First-principles data

Formula  System  Method  Remark  Shortest bond from adsorbate S to surface Co [Å]
SOCl2 adsorbate on a clean CoSi2(111) substrate ending in a Si/Co/Si trilayer  molecular adsorption, coverage 0.91 nm⁻²  rev-vdW-DF2  at best metastable, as a reacted form is lower in r2SCAN+rVV10  2.10
BuSH adsorbed on bare Co(0001)  coverage 1.19 per nm², intact  rev-vdW-DF2  at best metastable, as a reacted form is lower in r2SCAN+rVV10  2.19